Simulation summary

According to MVS, ZrTaMo4 (Cmmm) (+1.2% shear strain between [010] and [001]) has a density of states within about 0.2 eV of the Fermi level of 0.508 states/eV per atom.

According to r²SCAN, NiSi (Pmmn) has a density of states within about 0.2 eV of the Fermi level of 0.258 states/eV per atom and a mean Fermi velocity of 6.174 10⁵ m/s.

According to PBEsol, MnAu6Ag2 (C2/m) (+2.4% biaxial strain in the (100) plane, other dimensions held) has a density of states within about 0.2 eV of the Fermi level of 0.314 states/eV per atom, a spin polarisation near the Fermi level of -4.44 %, a largest spin moment on one atom of 4.153 μB, an energy relative to the unstrained cell of 18.40 meV/atom and a mean in-plane stress, positive in tension of 6.871 GPa.

According to PBEsol, Hf3N2 (R-3c) has a density of states within about 0.2 eV of the Fermi level of 0.379 states/eV per atom.

At the HSE06 level, MoPt (Pmma) (+3% biaxial strain in the (001) plane, other dimensions held) shows a density of states within about 0.2 eV of the Fermi level of 0.505 states/eV per atom and a mean Fermi velocity of 4.757 10⁵ m/s.

At the r²SCAN+D3(BJ) level, Au2AgZn (P4/mmm) shows a density of states within about 0.2 eV of the Fermi level of 0.266 states/eV per atom and a mean Fermi velocity of 10.43 10⁵ m/s.

At the HSE06 level, MgSc2CSn (P4/mmm) shows a density of states within about 0.2 eV of the Fermi level of 0.072 states/eV per atom.

According to PBEsol, Ba3BiAs4 (Immm) (+0.75% uniaxial strain along [001]) has a density of states within about 0.2 eV of the Fermi level of 0.366 states/eV per atom, an energy relative to the unstrained cell of 0.221 meV/atom and a uniaxial stress, positive in tension of 0.332 GPa.

At the AM05 level, B2Al2NP3 (P3m1) (+1% uniaxial strain along [11-20]) shows a density of states within about 0.2 eV of the Fermi level of 0.072 states/eV per atom.

According to MS-PBEl, Zr4P3O (Cmmm) (+3.6% shear strain between [001] and [010]) has a density of states within about 0.2 eV of the Fermi level of 0.518 states/eV per atom, an energy relative to the unstrained cell of 3.341 meV/atom and a shear stress of 1.748 GPa.

According to PBEsol, In3BP4 (Amm2) (on the lattice of Ga3BP4) has a density of states within about 0.2 eV of the Fermi level of 0.045 states/eV per atom.

According to rVV10, FeCoPd6 (P4/mmm) (-1.5% biaxial strain in the (001) plane) has a density of states within about 0.2 eV of the Fermi level of 1.205 states/eV per atom, a spin polarisation near the Fermi level of -61.79 %, a largest spin moment on one atom of 3.283 μB, a magnetocrystalline anisotropy (positive for an easy axis) of 0.037 meV/atom, a magnetocrystalline anisotropy per volume (positive for an easy axis) of 0.398 MJ/m³ and an orbital moment of the most magnetic element of 0.081 μB.

According to r²SCAN+D3(BJ)-ATM, SrIn (Cmcm) has a density of states within about 0.2 eV of the Fermi level of 0.469 states/eV per atom, a mean Fermi velocity of 5.440 10⁵ m/s and an energy relative to the R-3m structure of -122.9 meV/atom.

According to LDA, Y5As (R-3m) has a density of states within about 0.2 eV of the Fermi level of 1.371 states/eV per atom.

At the PBEsol level, TaRuCo2 (P4/mmm) (-1.2% uniaxial strain along [100]) shows a density of states within about 0.2 eV of the Fermi level of 1.010 states/eV per atom, a mean Fermi velocity of 3.263 10⁵ m/s, an energy relative to the unstrained cell of 1.242 meV/atom and a uniaxial stress, positive in tension of -2.650 GPa.

At the r²SCAN level, NbRu2Ni (P4/mmm) (-3.6% biaxial strain in the (100) plane, other dimensions held) shows a density of states within about 0.2 eV of the Fermi level of 0.722 states/eV per atom, a mean Fermi velocity of 4.807 10⁵ m/s, an energy relative to the unstrained cell of 77.14 meV/atom and a mean in-plane stress, positive in tension of -26.81 GPa.

At the optB88-vdW level, Mn6NiBi2 (P-62m) (-1% biaxial strain in the (10-10) plane) shows a density of states within about 0.2 eV of the Fermi level of 0.516 states/eV per atom and a largest spin moment on one atom of 3.853 μB.

At the BEEF-vdW level, CrRu3 (Pm-3m) (+2.4% uniaxial strain along [001]) shows a density of states within about 0.2 eV of the Fermi level of 1.166 states/eV per atom, a mean Fermi velocity of 4.095 10⁵ m/s, an energy relative to the unstrained cell of 5.786 meV/atom and a uniaxial stress, positive in tension of 5.577 GPa.

According to r²SCAN, AlV4Mo5 (P4/mmm) has a density of states within about 0.2 eV of the Fermi level of 1.003 states/eV per atom.

According to r²SCAN+SOC, Ta5Pt (C2/m) has a density of states within about 0.2 eV of the Fermi level of 0.604 states/eV per atom.

According to r²SCAN, MgSc2HfO (P4/mmm) has a density of states within about 0.2 eV of the Fermi level of 0.615 states/eV per atom.

According to r²SCAN, Ru4Ni5 (I4/mmm) has a density of states within about 0.2 eV of the Fermi level of 1.452 states/eV per atom, a shear modulus (Hill average) of 122.3 GPa, a Young's modulus (Hill average) of 318.1 GPa, an elastic constant C11 of 454.9 GPa, an elastic constant C12 of 127.8 GPa and an elastic constant C13 of 204.2 GPa.

At the HISS level, VRh (P4/mmm) (+1.12% shear strain between [110] and [001]) shows a density of states within about 0.2 eV of the Fermi level of 0.726 states/eV per atom, a mean Fermi velocity of 6.388 10⁵ m/s, an energy relative to the unstrained cell of 0.382 meV/atom and a shear stress of 0.933 GPa.

At the LDA level, C1b NiMnSb (+1.5% biaxial strain in the (001) plane) shows a density of states within about 0.2 eV of the Fermi level of 0.255 states/eV per atom, a mean Fermi velocity of 7.823 10⁵ m/s, a spin polarisation near the Fermi level of 88.29 %, a largest spin moment on one atom of 3.713 μB, an energy relative to the unstrained cell of 4.417 meV/atom and a mean in-plane stress, positive in tension of 2.968 GPa. As measured, unstrained NiMnSb (half-Heusler, F-43m) has an ordered moment of 3.85 μB (for Mn, spin moment only, XMCD sum rules).

According to vdW-DF3-opt2, Tl2NbBr2I4 (I4/mmm) has a density of states within about 0.2 eV of the Fermi level of 0.875 states/eV per atom.

At the MS2 level, SrRu2Ga2 (I4/mmm) shows a density of states within about 0.2 eV of the Fermi level of 0.997 states/eV per atom.

According to HISS, NiAgPd2In2 (P3m1) (+2% biaxial strain in the (11-20) plane) has a density of states within about 0.2 eV of the Fermi level of 0.307 states/eV per atom, an energy relative to the unstrained cell of 6.101 meV/atom and a mean in-plane stress, positive in tension of 3.232 GPa.

According to optB88-vdW, Zr2NbS3Te3 (P3m1) has a density of states within about 0.2 eV of the Fermi level of 0.559 states/eV per atom.

At the PBEsol level, Fe7Co (Pmmm) (on the lattice of Fe7Pt) shows a density of states within about 0.2 eV of the Fermi level of 0.757 states/eV per atom, a spin polarisation near the Fermi level of 19.02 %, a largest spin moment on one atom of 2.570 μB, a magnetocrystalline anisotropy (positive for an easy axis) of -0.007 meV/atom, a magnetocrystalline anisotropy per volume (positive for an easy axis) of -0.097 MJ/m³ and an orbital moment of the most magnetic element of 0.053 μB.

At the HSE06 level, Sn4HgSeTe4 (I4mm) (+4.5% shear strain between [110] and [001]) shows a density of states within about 0.2 eV of the Fermi level of 0.220 states/eV per atom.

At the r²SCAN+rVV10 level, IrNi3Ge2Si2 (Pm) (+2.4% uniaxial strain along [001]) shows a density of states within about 0.2 eV of the Fermi level of 0.275 states/eV per atom.

At the PBEsol+SOC level, B2 MnPd (Pm-3m) (+2.4% biaxial strain in the (001) plane, other dimensions held) (remark: not the ground state) shows a density of states within about 0.2 eV of the Fermi level of 0.553 states/eV per atom, a largest spin moment on one atom of 3.928 μB and a largest orbital moment on one atom, in size of 0.026 μB. Experimentally, unstrained MnPd (CuAuI type, P4/mmm) has an ordered moment of 4.4 μB (for Mn, 298 K, neutron diffraction).